compound & symmetry & system & theory & remark & E$_{form}$ at the VBM (q = 0) [eV] \\
\hline
tetragonal BaTiO3 & P4mm & interstitial Li, in the growth that favours it most, with chemical potentials relative to the elements of -0.43 eV for Li & r²SCAN with HSE06 band edges + a hydrogenic model with r²SCAN's band mass & the perfect host is probably unstable at 0 K; a lower state may be missing; not checked against measurements & 1.08 \\